At the PBEsol level, InYAl$_2$N$_4$ (P3m1) shows a D$_{calc}$ of 4.846 g/cc, a ⟨d$_{NN}$⟩ of 1.984 angstrom, an a-axis length of 3.371 angstrom, a lattice constant c of 10.93 angstrom and a mean distance between the yttrium site and the 4 closest atoms of 2.171 angstrom.